Simulation summary

Formula  Space group  Case  Method  Remark  Result
V8CrTa  C2/m  -  PBEsol  -  cell volume per atom 13 A^3/atom
SnPt4S4Se6  P3m1  -  LDA  doubtful: it includes the strain energy of another functional's geometry  formation energy -0.4 eV atom⁻¹
MgCd4STe4  #160  -  r2SCAN  -  Debye temperature derived from elastic moduli 173.8 K
Cd2UO5  #15  +3% biaxial strain in the (001) plane  r2SCAN+D3(BJ)  -  relative permittivity ε_r (electronic contribution, averaged over directions) 4.578; directionally averaged long-wavelength refractive index 2.140
InAuO2  #166  -  PBEsol  -  DOS near E_F (about ±0.2 eV) 0.172 states/eV per atom; Fermi-surface average of v_F 1.917 10⁵ m/s
AuLiRb2H6  #139  -1% uniaxial strain along [100]  RS-DDH  -  computed energy gap 4.4 eV
ZnAuAgSiSe4  #82  -  HLE16  -  conduction-band effective mass 0.17 m_0
BiNa2Rb  #225  -  WC  -  cell volume per atom 32 A^3/atom
Ge2ZrSnO6  #6  -  r2SCAN  -  computed minimum direct band gap 3.201 eV
Ir2PdCu3Fe6  #123  -  SCAN+rVV10  -  DOS near E_F (about ±0.4 eV) 0.772 states/eV per atom; spin polarisation of the electronic states near the Fermi level -25.47 %; max. atomic spin moment m_s 2.985 μB
In2CdSiO6  #146  +3% uniaxial strain along [0001]  GW (G0W0@r2SCAN)  -  computed minimum direct band gap 2.738 eV
Fr4CdP2  R-3m  -  PET-MAD-S 1.6 (machine-learned potential)  -  cell volume per atom 46 A^3/atom